Calculations on tetragonal TiWAl6 intermetallic (P4/mmm) with DFT (r2SCAN) yield a calculated band gap with SOC of 0.00 eV.
Calculations on monoclinic AuSiTe (C2/m) with hybrid DFT (HSE06) yield a calculated band gap with SOC of 0.00 eV.